Relaxed structures from a DFT study of interstitial C near the interface of Al2O3 on 4H-SiC(0001)

They can include metastable forms and reference structures, such as a clean host or a free molecule. Learned potentials proposed many of the starting structures, and made any amorphous part.

A periodic cell (Al50C76H4O81Si75, charge +3, net moment 1 μB), relaxed in r2SCAN:
286
Lattice="11.0974 0 0 -0.4268 11.0892 0 0.2194 0.2714 24.2736" pbc="T T T"
C 8.16 0.783 0.109
C 10.31 3.064 0.21
C 7.301 3.73 0.202
C 4.27 4.424 0.167
C 6.469 6.64 0.213
C 0.419 8.193 0.18
C 5.576 9.614 0.17
C 2.58 10.472 0.242
C 0.037 0.086 0.264
C 5.165 1.504 0.307
C 3.414 7.504 0.269
C 8.656 8.898 0.254
C 2.203 2.323 0.357
C 1.275 5.214 0.356
C 9.442 5.958 0.413
Si 4.727 6.173 0.739
Si 6.473 0.251 0.779
Si 8.592 2.506 0.766
Si 5.598 3.259 0.821
Si 1.682 6.994 0.815
Si 6.872 8.381 0.768
Si 0.863 9.894 0.795
Si 8.979 10.674 0.81
Si 0.446 1.833 0.854
Si 7.713 5.43 0.879
Si 9.896 7.675 0.943
Si 3.911 9.201 0.856
Si 3.481 1.064 0.954
Si 2.627 4.041 0.977
Si 10.688 4.719 1.026
C 6.461 0.282 2.721
C 8.589 2.505 2.718
C 5.594 3.258 2.742
C 4.722 6.216 2.701
C 6.887 8.425 2.712
C 0.908 9.939 2.705
C 9.008 10.665 2.742
C 3.467 1.051 2.814
C 0.481 1.796 2.768
C 2.606 4.013 2.837
C 7.719 5.455 2.78
C 1.732 6.942 2.756
C 9.861 7.684 2.826
C 3.883 9.202 2.763
C 10.701 4.723 2.87
Si 2.173 8.674 3.236
Si 10.286 9.425 3.244
Si 5.168 7.933 3.338
Si 1.753 0.568 3.373
Si 9.862 1.301 3.37
Si 6.882 2.018 3.351
Si 3.908 2.787 3.416
Si 0.9 3.504 3.443
Si 8.98 4.216 3.416
Si 6.006 4.984 3.373
Si 3.04 5.741 3.389
Si 0.04 6.451 3.435
Si 8.134 7.183 3.379
Si 7.304 10.146 3.356
Si 4.337 10.91 3.388
C 0.596 8.703 4.975
C 1.781 0.623 5.29
C 9.883 1.282 5.287
C 6.871 2.015 5.271
C 3.906 2.788 5.309
C 0.906 3.505 5.329
C 8.986 4.215 5.313
C 6.005 4.995 5.282
C 3.038 5.731 5.296
C 0.02 6.393 5.34
C 8.124 7.192 5.286
C 5.127 7.952 5.266
C 1.986 8.684 5.262
C 10.466 9.349 5.265
C 7.343 10.137 5.274
C 4.314 10.902 5.29
Si 6.471 0.303 5.925
Si 3.504 1.087 5.943
Si 8.558 2.506 5.939
Si 5.612 3.27 5.928
Si 2.615 3.992 5.95
Si 7.704 5.45 5.934
Si 4.74 6.218 5.939
Si 6.862 8.432 5.933
Si 0.468 1.818 5.956
Si 10.687 4.673 5.965
Si 1.721 6.805 6
Si 9.799 7.551 5.981
Si 3.958 9.219 5.974
Si 8.975 10.722 5.968
Si 0.981 10.195 6.148
C 6.445 0.288 7.8
C 3.467 1.046 7.817
C 0.479 1.776 7.832
C 8.568 2.508 7.822
C 5.609 3.268 7.81
C 2.613 4 7.827
C 10.707 4.721 7.838
C 7.728 5.479 7.809
C 4.74 6.221 7.817
C 1.751 6.946 7.837
C 9.857 7.703 7.811
C 6.864 8.43 7.807
C 3.866 9.172 7.824
C 9.022 10.645 7.813
C 0.912 9.92 7.903
Si 5.183 1.547 8.449
Si 8.129 0.792 8.465
Si 2.194 2.28 8.478
Si 10.273 2.995 8.472
Si 7.305 3.771 8.481
Si 4.326 4.491 8.464
Si 1.32 5.2 8.492
Si 9.425 5.962 8.474
Si 6.452 6.7 8.475
Si 3.467 7.436 8.482
Si 0.463 8.158 8.487
Si 8.562 8.923 8.465
Si 5.603 9.66 8.48
Si 2.64 10.435 8.519
Si 10.706 11.163 8.506
C 8.117 0.777 10.342
C 5.176 1.551 10.307
C 10.267 2.982 10.34
C 4.324 4.487 10.349
C 9.449 6.001 10.326
C 6.458 6.702 10.347
C 8.569 8.938 10.325
C 2.198 2.279 10.372
C 7.315 3.795 10.384
C 1.323 5.203 10.377
C 3.449 7.442 10.362
C 0.476 8.16 10.353
C 5.579 9.65 10.363
C 2.613 10.424 10.386
C 10.722 11.121 10.358
Si 0.477 1.771 10.946
Si 8.545 2.503 10.929
Si 8.985 10.655 10.948
Si 6.399 0.29 10.997
Si 3.492 1.068 10.991
Si 5.615 3.266 10.959
Si 2.624 4.003 10.979
Si 10.682 4.727 10.967
Si 4.76 6.216 10.971
Si 1.747 6.916 10.994
Si 9.848 7.72 10.989
Si 6.867 8.419 11.013
Si 3.881 9.158 10.991
Si 0.906 9.877 10.985
Si 7.775 5.542 11.057
H 0.522 1.729 12.415
O 10.57 4.683 12.543
H 4.732 6.2 12.458
O 6.176 0.324 12.614
O 8.418 2.438 12.573
O 5.59 3.189 12.617
O 2.761 4.014 12.646
O 1.825 6.872 12.642
O 9.742 7.902 12.627
O 6.902 8.298 12.604
O 3.774 9.247 12.628
O 0.892 9.663 12.61
O 9.057 10.741 12.568
O 3.629 1.143 12.652
O 7.985 5.724 12.673
Al 4.259 10.816 13.509
Al 3.972 2.88 13.615
Al 8.1 7.444 13.584
Al 9.364 4.123 13.701
Al 1.99 8.476 13.722
Al 10.179 9.431 13.735
Al 9.571 1.05 13.787
Al 6.9 2.379 13.788
Al 2.555 5.426 13.965
O 10.336 2.632 14.131
O 10.524 11.135 14.394
O 7.963 1.036 14.618
O 5.143 1.934 14.646
O 7.743 3.785 14.598
O 8.689 8.926 14.625
O 2.711 10.156 14.603
O 3.931 4.395 14.741
O 2.874 7.093 14.738
O 2.078 1.753 14.84
O 0.456 8.718 14.79
Al 1.133 11.125 14.887
O 1.256 4.582 14.966
Al 0.714 2.838 15.061
O 9.759 5.259 15.062
O 5.165 10.446 15.138
O 7.607 6.835 15.246
Al 7.919 5.152 15.748
Al 6.692 11.176 15.787
Al 0.131 5.52 15.995
Al 3.836 9.619 16.079
Al 8.144 8.391 16.233
Al 4.755 1.392 16.27
Al 4.452 4.416 16.427
Al 2.853 7.175 16.502
O 10.968 2.395 16.622
Al 0.384 8.619 16.62
O 0.607 10.716 16.609
O 0.994 6.893 16.668
O 6.247 4.399 16.751
O 4.539 8.009 16.82
O 6.413 1.383 16.901
O 2.318 8.899 16.853
O 7.374 10.017 16.908
O 3.483 11.131 17.028
O 4.07 2.795 17.139
O 9.708 8.463 17.146
O 8.88 5.062 17.324
O 3.267 5.548 17.27
Al 0.241 0.966 17.579
O 0.339 4.708 17.638
Al 6.864 2.956 17.682
Al 10.037 3.572 17.741
O 7.3 7.449 17.721
Al 1.927 10.466 17.856
O 8.538 2.615 18.077
Al 5.635 7.78 18.195
O 1.857 1.128 18.382
Al 1.875 5.191 18.396
Al 8.651 6.479 18.361
Al 3.291 2.144 18.58
O 0.579 9.084 18.609
O 9.675 11.209 18.553
Al 7.116 10.314 18.685
O 5.543 9.481 18.886
Al 9.894 9.085 18.954
O 10.645 2.596 19.21
O 2.39 3.584 19.2
O 6.175 3.457 19.345
Al 9.154 1.457 19.387
O 9.824 7.252 19.423
O 2.69 10.014 19.358
O 4.602 1.197 19.474
O 5.364 6.451 19.498
O 7.367 0.813 19.565
O 8.189 9.309 19.613
O 1.69 6.451 19.673
Al 4.308 10.48 19.652
O 8.14 5.511 19.772
Al 1.783 8.421 19.81
Al 6.48 5.11 19.924
Al 1.024 2.838 20.082
Al 5.941 2.037 20.428
O 3.386 8.131 20.59
Al 9.433 6.287 20.913
O 1.523 1.37 21.028
Al 4.427 6.882 21.017
O 10.21 9.685 20.979
O 9.621 1.16 21.19
O 0.677 4.175 21.168
Al 1.502 5.811 21.402
Al 8.508 9.18 21.394
O 4.517 10.335 21.423
Al 11.163 0.267 21.458
O 1.372 9.088 21.507
O 4.436 2.565 21.596
O 3.418 5.481 21.6
O 11.019 6.834 21.735
O 8.286 7.394 21.722
O 7.204 2.334 21.792
O 6.436 5.138 21.776
O 5.716 7.87 21.849
O 9.246 4.683 22.018
Al 3.033 9.335 21.998
O 7.268 10.353 21.973
Al 3 1.452 22.085
Al 8.257 0.938 22.347
Al 7.654 3.952 22.495
Al 6.877 6.776 22.546
Al -0.024 8.529 22.467
Al 5.748 9.59 22.458
Al 3.948 4.069 22.585
Al 10.842 4.182 22.701
O 2.764 10.973 23.011
O 0.377 0.388 23.122
O 3.517 8.074 23.128
O 9.354 9.153 23.125
O 2.612 2.813 23.166
O 1.221 5.234 23.21
H 5.36 1.77 23.485
H 9.716 6.27 23.598

A periodic cell (Al50C76H4O81Si75, charge +3, net moment 1 μB), relaxed in r2SCAN:
286
Lattice="11.0974 0 0 -0.4268 11.0892 0 0.2194 0.2714 24.2736" pbc="T T T"
C 8.159 0.789 0.115
C 10.309 3.065 0.212
C 7.3 3.735 0.203
C 4.271 4.424 0.162
C 6.473 6.644 0.209
C 0.419 8.198 0.18
C 5.575 9.618 0.168
C 0.034 0.084 0.282
C 5.16 1.505 0.305
C 1.28 5.212 0.339
C 3.425 7.503 0.25
C 8.653 8.909 0.254
C 2.573 10.466 0.258
C 2.201 2.321 0.359
C 9.445 5.969 0.415
Si 4.733 6.171 0.73
Si 6.47 0.256 0.781
Si 8.588 2.51 0.77
Si 5.597 3.258 0.82
Si 1.695 6.995 0.774
Si 6.873 8.389 0.767
Si 0.852 9.89 0.834
Si 8.976 10.678 0.837
Si 0.444 1.831 0.862
Si 7.715 5.436 0.876
Si 9.893 7.695 0.944
Si 3.913 9.199 0.854
Si 3.477 1.06 0.959
Si 2.631 4.038 0.971
Si 10.691 4.723 1.009
C 6.45 0.288 2.72
C 8.587 2.519 2.722
C 5.592 3.257 2.742
C 4.732 6.21 2.696
C 1.76 6.938 2.704
C 6.889 8.431 2.707
C 9.002 10.667 2.75
C 3.459 1.044 2.817
C 0.477 1.798 2.772
C 2.612 4.007 2.835
C 7.723 5.463 2.78
C 9.859 7.706 2.827
C 3.887 9.191 2.76
C 0.89 9.924 2.758
C 10.713 4.729 2.87
Si 2.172 8.685 3.233
Si 0.047 6.477 3.295
Si 5.178 7.927 3.331
Si 1.743 0.559 3.39
Si 9.851 1.303 3.38
Si 6.879 2.02 3.352
Si 3.91 2.771 3.418
Si 0.91 3.498 3.435
Si 8.984 4.231 3.412
Si 6.014 4.977 3.372
Si 3.055 5.731 3.37
Si 8.135 7.194 3.379
Si 10.27 9.447 3.391
Si 7.294 10.158 3.362
Si 4.328 10.901 3.393
C 0.871 7.819 4.992
C 1.745 0.562 5.293
C 9.851 1.318 5.291
C 6.871 2.022 5.271
C 3.906 2.741 5.311
C 0.921 3.515 5.325
C 9.03 4.275 5.313
C 6.037 4.974 5.282
C 3.102 5.668 5.292
C 0.157 6.631 5.295
C 8.129 7.205 5.286
C 5.151 7.919 5.26
C 2.034 8.574 5.263
C 10.229 9.487 5.307
C 7.275 10.161 5.274
C 4.279 10.861 5.295
Si 6.438 0.299 5.922
Si 3.459 1.03 5.941
Si 0.451 1.784 5.948
Si 8.565 2.525 5.937
Si 5.611 3.253 5.931
Si 7.726 5.48 5.94
Si 4.801 6.193 5.943
Si 6.856 8.452 5.929
Si 8.946 10.71 5.934
Si 2.642 3.943 5.957
Si 10.72 4.649 5.997
Si 9.734 7.809 5.974
Si 3.963 9.157 5.972
Si 0.786 10.027 5.984
Si 1.972 6.737 6.16
C 6.431 0.296 7.8
C 3.455 1.035 7.812
C 0.472 1.778 7.822
C 8.562 2.526 7.818
C 5.606 3.265 7.812
C 2.617 3.991 7.833
C 10.724 4.75 7.836
C 7.731 5.486 7.811
C 4.75 6.214 7.824
C 9.858 7.705 7.806
C 6.86 8.435 7.808
C 3.867 9.157 7.825
C 0.9 9.9 7.819
C 8.989 10.669 7.81
C 1.771 6.93 7.915
Si 5.169 1.541 8.447
Si 8.123 0.798 8.463
Si 2.188 2.263 8.474
Si 10.267 2.989 8.463
Si 7.3 3.777 8.482
Si 4.332 4.483 8.475
Si 1.333 5.179 8.528
Si 9.421 5.985 8.469
Si 6.46 6.707 8.481
Si 3.502 7.44 8.524
Si 0.456 8.183 8.483
Si 8.555 8.948 8.466
Si 5.598 9.67 8.48
Si 2.605 10.418 8.478
Si 10.699 11.144 8.465
C 8.11 0.786 10.343
C 5.167 1.55 10.306
C 10.264 2.989 10.328
C 9.45 6.003 10.323
C 0.475 8.159 10.349
C 8.567 8.941 10.325
C 10.722 11.116 10.331
C 2.193 2.275 10.367
C 7.308 3.8 10.385
C 4.32 4.487 10.358
C 1.323 5.196 10.395
C 6.459 6.706 10.352
C 3.459 7.44 10.389
C 5.577 9.655 10.366
C 2.603 10.415 10.361
Si 0.471 1.763 10.927
Si 8.54 2.508 10.925
Si 8.986 10.662 10.936
Si 6.397 0.298 10.998
Si 3.484 1.058 10.979
Si 5.609 3.261 10.966
Si 2.622 3.993 10.989
Si 10.676 4.727 10.97
Si 4.768 6.211 10.989
Si 1.746 6.918 11.001
Si 9.847 7.723 10.986
Si 6.865 8.425 11.016
Si 3.878 9.169 10.993
Si 0.903 9.878 10.975
Si 7.776 5.544 11.059
H 0.5 1.721 12.397
O 10.561 4.679 12.543
H 4.747 6.185 12.475
O 6.178 0.339 12.617
O 3.618 1.134 12.64
O 8.422 2.453 12.571
O 5.58 3.181 12.623
O 1.822 6.875 12.647
O 9.744 7.903 12.624
O 6.902 8.304 12.607
O 3.769 9.264 12.629
O 0.889 9.665 12.602
O 9.069 10.747 12.558
O 2.754 4.007 12.654
O 7.984 5.727 12.674
Al 4.26 10.833 13.515
Al 3.945 2.86 13.626
Al 8.103 7.447 13.583
Al 9.355 4.113 13.699
Al 1.994 8.484 13.72
Al 10.187 9.434 13.729
Al 9.577 1.048 13.783
Al 6.896 2.371 13.779
Al 2.558 5.427 13.971
O 10.337 2.63 14.13
O 10.532 11.138 14.391
O 7.966 1.034 14.61
O 5.126 1.908 14.64
O 7.735 3.78 14.6
O 8.696 8.931 14.622
O 2.713 10.167 14.607
O 3.93 4.388 14.745
O 2.88 7.096 14.738
O 2.088 1.77 14.823
O 0.461 8.721 14.788
Al 1.138 11.138 14.889
O 1.255 4.588 14.966
Al 0.714 2.845 15.056
O 9.756 5.25 15.061
O 5.171 10.439 15.14
O 7.613 6.837 15.245
Al 7.92 5.151 15.746
Al 6.697 11.174 15.783
Al 0.127 5.523 15.995
Al 3.839 9.62 16.081
Al 8.149 8.394 16.23
Al 4.761 1.391 16.276
Al 4.455 4.418 16.428
Al 2.855 7.177 16.502
O 10.974 2.399 16.617
Al 0.387 8.622 16.617
O 0.613 10.732 16.61
O 0.995 6.895 16.665
O 6.25 4.403 16.753
O 4.539 8.01 16.824
O 6.422 1.388 16.895
O 2.319 8.902 16.853
O 7.379 10.019 16.908
O 3.488 11.132 17.033
O 4.077 2.796 17.14
O 9.712 8.468 17.144
O 8.883 5.065 17.323
O 3.268 5.549 17.269
Al 0.243 0.977 17.59
O 0.341 4.71 17.639
Al 6.869 2.96 17.683
Al 10.041 3.573 17.739
O 7.303 7.452 17.721
Al 1.929 10.471 17.858
O 8.543 2.619 18.083
Al 5.637 7.781 18.198
O 1.863 1.135 18.39
Al 1.878 5.191 18.396
Al 8.653 6.481 18.361
Al 3.301 2.148 18.583
O 0.581 9.088 18.607
O 9.676 11.205 18.553
Al 7.12 10.315 18.685
O 5.546 9.483 18.887
Al 9.896 9.09 18.951
O 10.659 2.58 19.197
O 2.398 3.586 19.202
O 6.179 3.458 19.346
Al 9.158 1.455 19.389
O 9.827 7.255 19.421
O 2.688 10.022 19.361
O 4.611 1.198 19.471
O 5.367 6.452 19.499
O 7.372 0.815 19.564
O 8.194 9.312 19.616
O 1.691 6.452 19.672
Al 4.309 10.481 19.652
O 8.143 5.513 19.773
Al 1.787 8.423 19.806
Al 6.482 5.112 19.924
Al 1.034 2.828 20.077
Al 5.947 2.037 20.428
O 3.395 8.138 20.578
Al 9.436 6.29 20.911
O 1.524 1.366 21.038
Al 4.429 6.887 21.019
O 10.214 9.69 20.986
O 9.624 1.168 21.197
O 0.673 4.17 21.157
Al 1.498 5.808 21.395
Al 8.51 9.185 21.397
O 4.514 10.345 21.425
Al 11.162 0.271 21.475
O 1.377 9.077 21.505
O 4.434 2.561 21.596
O 3.417 5.483 21.599
O 11.021 6.834 21.738
O 8.293 7.397 21.722
O 7.204 2.336 21.794
O 6.438 5.142 21.775
O 5.727 7.877 21.839
O 9.246 4.682 22.018
Al 3.034 9.338 21.993
O 7.269 10.359 21.972
Al 3.002 1.443 22.094
Al 8.259 0.942 22.356
Al 7.652 3.954 22.496
Al 6.881 6.781 22.541
Al -0.025 8.537 22.467
Al 5.748 9.596 22.457
Al 3.946 4.066 22.581
Al 10.84 4.17 22.692
O 2.753 10.962 23.024
O 0.378 0.378 23.139
O 3.539 8.073 23.109
O 9.351 9.158 23.127
O 2.612 2.809 23.168
O 1.222 5.217 23.199
H 5.352 1.772 23.484
H 9.721 6.28 23.6

A periodic cell (Al50C76H4O81Si75, charge +3, net moment 1 μB), relaxed in r2SCAN:
286
Lattice="11.0974 0 0 -0.4268 11.0892 0 0.2194 0.2714 24.2736" pbc="T T T"
C 8.162 0.786 0.107
C 10.313 3.064 0.214
C 7.3 3.729 0.202
C 4.269 4.425 0.167
C 6.468 6.641 0.209
C 0.421 8.198 0.177
C 8.649 8.906 0.237
C 5.573 9.616 0.166
C 0.042 0.081 0.281
C 5.163 1.504 0.305
C 3.421 7.508 0.266
C 2.581 10.469 0.26
C 2.203 2.324 0.362
C 1.278 5.223 0.359
C 9.438 5.955 0.396
Si 4.726 6.175 0.738
Si 6.472 0.251 0.777
Si 8.591 2.506 0.766
Si 5.594 3.256 0.82
Si 1.694 7.009 0.816
Si 6.867 8.386 0.759
Si 0.869 9.887 0.832
Si 8.978 10.675 0.809
Si 0.449 1.831 0.862
Si 7.708 5.43 0.871
Si 9.885 7.68 0.902
Si 3.912 9.201 0.877
Si 3.481 1.062 0.962
Si 2.628 4.043 0.978
Si 10.688 4.723 1.012
C 6.462 0.286 2.716
C 8.591 2.508 2.722
C 5.59 3.254 2.741
C 4.724 6.215 2.698
C 6.888 8.426 2.703
C 9.002 10.663 2.74
C 3.465 1.048 2.817
C 0.48 1.8 2.777
C 2.604 4.016 2.84
C 7.714 5.454 2.777
C 1.751 6.964 2.756
C 9.842 7.69 2.774
C 3.885 9.2 2.765
C 0.913 9.923 2.756
C 10.699 4.733 2.873
Si 10.291 9.437 3.241
Si 6.879 2.017 3.35
Si 0.054 6.476 3.299
Si 5.169 7.936 3.34
Si 1.752 0.561 3.39
Si 9.861 1.294 3.374
Si 3.902 2.779 3.419
Si 0.902 3.508 3.44
Si 8.973 4.22 3.406
Si 5.996 4.978 3.369
Si 3.042 5.745 3.388
Si 8.126 7.184 3.36
Si 2.192 8.691 3.382
Si 7.296 10.146 3.351
Si 4.339 10.905 3.396
C -0.04 8.078 4.999
C 1.757 0.571 5.293
C 9.876 1.25 5.291
C 6.878 2.023 5.27
C 3.883 2.774 5.31
C 0.887 3.539 5.33
C 8.989 4.237 5.309
C 5.989 4.972 5.279
C 3.036 5.729 5.295
C 0.04 6.684 5.287
C 8.068 7.165 5.281
C 5.163 7.935 5.264
C 2.248 8.708 5.308
C 10.369 9.281 5.263
C 7.311 10.13 5.269
C 4.338 10.911 5.294
Si 6.458 0.308 5.924
Si 3.486 1.054 5.936
Si 8.563 2.49 5.939
Si 5.594 3.252 5.928
Si 7.668 5.43 5.941
Si 4.751 6.219 5.935
Si 6.824 8.434 5.935
Si 3.949 9.196 5.94
Si 0.469 1.78 5.952
Si 2.615 4.005 5.952
Si 10.657 4.648 6.001
Si 1.901 6.995 5.994
Si 1.051 9.973 5.987
Si 8.94 10.673 5.965
Si 9.571 7.589 6.14
C 6.448 0.292 7.802
C 3.462 1.041 7.81
C 0.478 1.775 7.822
C 8.57 2.513 7.818
C 5.603 3.263 7.809
C 2.61 4.001 7.826
C 10.709 4.75 7.837
C 7.72 5.475 7.815
C 4.74 6.219 7.818
C 1.753 6.949 7.833
C 6.862 8.429 7.816
C 3.894 9.176 7.825
C 0.904 9.902 7.822
C 9.013 10.637 7.812
C 9.838 7.695 7.889
Si 5.175 1.538 8.446
Si 8.13 0.792 8.464
Si 2.195 2.274 8.468
Si 10.276 2.984 8.464
Si 7.294 3.763 8.484
Si 4.324 4.489 8.464
Si 1.336 5.215 8.486
Si 9.406 5.95 8.511
Si 6.443 6.702 8.485
Si 3.48 7.453 8.486
Si 0.483 8.177 8.484
Si 8.537 8.942 8.505
Si 5.593 9.666 8.488
Si 2.627 10.417 8.482
Si 10.724 11.139 8.463
C 8.119 0.781 10.342
C 5.172 1.547 10.305
C 10.267 2.987 10.329
C 4.32 4.486 10.349
C 9.444 5.994 10.348
C 10.724 11.114 10.329
C 2.196 2.278 10.363
C 7.309 3.793 10.385
C 1.322 5.205 10.371
C 6.456 6.703 10.357
C 3.45 7.442 10.365
C 0.474 8.159 10.35
C 8.562 8.941 10.351
C 5.582 9.654 10.375
C 2.604 10.418 10.363
Si 0.476 1.762 10.926
Si 8.545 2.505 10.926
Si 8.993 10.662 10.946
Si 6.4 0.294 11
Si 3.486 1.06 10.978
Si 5.607 3.26 10.962
Si 2.62 4 10.976
Si 10.687 4.724 10.972
Si 4.755 6.214 10.975
Si 1.747 6.918 10.993
Si 9.849 7.72 10.996
Si 6.858 8.422 11.032
Si 3.876 9.165 10.986
Si 0.905 9.878 10.976
Si 7.767 5.537 11.071
H 0.504 1.72 12.396
O 10.575 4.672 12.546
H 4.726 6.193 12.462
O 6.182 0.343 12.619
O 3.621 1.136 12.639
O 8.423 2.449 12.57
O 5.581 3.184 12.619
O 2.753 4.012 12.644
O 1.825 6.874 12.64
O 9.746 7.897 12.633
O 6.896 8.292 12.622
O 3.766 9.258 12.624
O 0.889 9.666 12.603
O 9.072 10.749 12.565
O 7.984 5.717 12.685
Al 4.26 10.828 13.511
Al 3.947 2.863 13.62
Al 8.105 7.443 13.592
Al 9.359 4.115 13.699
Al 1.997 8.482 13.715
Al 10.189 9.433 13.734
Al 9.579 1.049 13.789
Al 6.895 2.37 13.779
Al 2.558 5.428 13.962
O 10.338 2.63 14.133
O 10.534 11.138 14.395
O 7.967 1.034 14.612
O 5.13 1.914 14.639
O 7.738 3.777 14.6
O 8.697 8.93 14.625
O 2.715 10.166 14.602
O 3.929 4.389 14.74
O 2.881 7.096 14.734
O 2.09 1.77 14.822
O 0.464 8.718 14.786
Al 1.143 11.138 14.885
O 1.257 4.588 14.964
Al 0.717 2.846 15.057
O 9.758 5.251 15.062
O 5.174 10.437 15.134
O 7.615 6.835 15.252
Al 7.92 5.148 15.747
Al 6.696 11.174 15.783
Al 0.13 5.523 15.993
Al 3.842 9.62 16.076
Al 8.15 8.395 16.234
Al 4.76 1.394 16.273
Al 4.454 4.418 16.424
Al 2.857 7.177 16.498
O 10.979 2.399 16.621
Al 0.391 8.621 16.615
O 0.617 10.728 16.606
O 0.998 6.895 16.664
O 6.249 4.4 16.75
O 4.541 8.01 16.822
O 2.322 8.901 16.846
O 6.42 1.386 16.895
O 7.379 10.019 16.908
O 3.489 11.132 17.026
O 4.074 2.797 17.14
O 9.715 8.469 17.144
O 8.882 5.063 17.325
O 3.27 5.549 17.267
Al 0.249 0.972 17.582
O 0.342 4.712 17.637
Al 6.87 2.958 17.681
Al 10.043 3.575 17.741
O 7.304 7.453 17.723
Al 1.934 10.469 17.853
O 8.545 2.616 18.077
Al 5.638 7.782 18.198
O 1.865 1.13 18.387
Al 1.878 5.193 18.395
Al 8.654 6.48 18.361
Al 3.298 2.148 18.583
O 0.585 9.088 18.605
O 9.681 11.211 18.552
Al 7.12 10.317 18.683
Al 9.9 9.09 18.95
O 5.548 9.483 18.889
O 10.653 2.596 19.21
O 2.395 3.587 19.201
O 6.18 3.459 19.345
Al 9.161 1.458 19.388
O 9.828 7.255 19.419
O 2.698 10.012 19.35
O 4.61 1.198 19.471
O 5.367 6.453 19.5
O 7.375 0.816 19.564
O 8.195 9.313 19.609
O 1.694 6.454 19.672
Al 4.312 10.482 19.654
O 8.144 5.514 19.773
Al 1.79 8.426 19.807
Al 6.483 5.113 19.924
Al 1.032 2.836 20.084
Al 5.944 2.039 20.428
O 3.389 8.134 20.592
Al 9.438 6.291 20.91
O 1.527 1.37 21.036
Al 4.429 6.884 21.02
O 10.215 9.69 20.976
O 9.628 1.164 21.196
O 0.684 4.176 21.169
Al 1.506 5.816 21.401
Al 8.509 9.185 21.388
O 4.514 10.341 21.426
Al 11.168 0.269 21.471
O 1.378 9.097 21.501
O 4.435 2.562 21.599
O 3.419 5.481 21.6
O 11.024 6.84 21.733
O 8.291 7.397 21.721
O 7.206 2.336 21.791
O 6.44 5.141 21.775
O 5.721 7.876 21.844
O 9.251 4.682 22.016
Al 3.035 9.335 22.004
O 7.268 10.357 21.967
Al 3.002 1.445 22.097
Al 8.258 0.94 22.346
Al 7.656 3.954 22.493
Al 6.879 6.78 22.541
Al -0.017 8.541 22.459
Al 5.748 9.596 22.459
Al 3.946 4.067 22.585
Al 10.847 4.181 22.698
O 2.762 10.966 23.026
O 0.393 0.374 23.137
O 3.522 8.067 23.124
O 9.354 9.167 23.112
O 2.61 2.813 23.17
O 1.221 5.24 23.213
H 5.356 1.769 23.484
H 9.706 6.247 23.581
